Calculated properties

| formula | symmetry | method | remark | magnetic moment per atom [μB per atom] |
|---|---|---|---|---|
| Ni4GaGe3 | P2_1/m, No. 11 | r2SCAN | - | 0.0 |
| barytocalcite BaCa(CO3)2 | - | r2SCAN | - | 0.0 |
| Ba2YGaTe5 | Cmc2_1, No. 36 | r²SCAN+rVV10 | - | 0.0 |
| antiperovskite Ca3AuN | - | r²SCAN+rVV10 | - | 0.0 |
| CaYSi2 | Pmn2_1, No. 31 | r2SCAN | - | 0.0 |
| LaNi4In | Cmmm | r2SCAN | - | 0.0 |
| DyVO4 | P6_222, No. 180 | PBEsol | 4f moments left out | 0.0 |
| PtPb4 | P4/nbm | PBE | - | 0.0 |
| LiSc2Ru | Fm-3m, No. 225 | r²SCAN+rVV10 | - | 0.0 |
| double perovskite Ba2CdTeO6 | - | r²SCAN+rVV10 | - | 0.0 |
| BaCrBeP2 | I-4m2, No. 119 | r2SCAN | - | 0.0 |
| Nb2TcRhAs2 | P2_1/m, No. 11 | r2SCAN | - | 0.0 |